First-principles data

According to HSE06, oxygen interstitial near the heterointerface of an amorphous Al₂O₃ film on amorphous InGa₃Zn₂O₈ (3.6 Å into the amorphous Al2O3 from interface 1, bonded to 1 Al + 1 O at charge +1, bonded to 4 Al at charge -2) (remark: one site in one model; a metastable level; this method missed its lab check) has an E(0/-1) − EV, with EV of amorphous InGa₃Zn₂O₈ of 2.26 eV, a (0/-1) charge transition level below the CBM of amorphous InGa₃Zn₂O₈ of 0.60 eV, an E(0/-1) − EV, with EV of amorphous Al₂O₃ of 1.94 eV, a (0/-1) charge transition level below the CBM of amorphous Al₂O₃ of 3.50 eV, an E(-1/-2) − EV, with EV of amorphous InGa₃Zn₂O₈ of 2.06 eV and a (-1/-2) charge transition level below the CBM of amorphous InGa₃Zn₂O₈ of 0.80 eV.
At the r2SCAN level, N_O near the a-HfO₂/a-InGa₃Zn₂O₈ interface (5.5 Å into the amorphous HfO2 from interface 1, at a site bonded to 4 Hf) (remark: one site in one model; a metastable level in HSE06; includes a wider rearrangement of the stack; not converged with the cell's size; the same calculation in HSE06 missed its lab check) shows an E(+4/+3) − EV, with EV of amorphous InGa₃Zn₂O₈ of 1.56 eV.